DFT results

surface reaction CH$_{3}$C_ads → CH$_{3}$_ads + C$_{ads}$ over Ir(100)
functional: optB88-vdW//rev-vdW-DF2
remark: not checked against measurements
ΔE of reaction with adsorbates at infinite separation: 0.45 eV